[HISS] normal Si–Si bond in the vicinity of the Si₀.₇₅Ge₀.₂₅(001)/SiO₂ interface (Si₀.₇₅Ge₀.₂₅ at the in-plane lattice constant of Si), 1.6 Å into the Si0.75Ge0.25 from interface 1, total charge 0, reaction: Si-Si + H2S → Si-SH + H-Si (remark: one path at one site in one model; an end point may not be fully relaxed; more than one step, with one saddle converged; not checked against measurements): energy of the transition state with respect to the neutral site plus free H₂S = 3.21 eV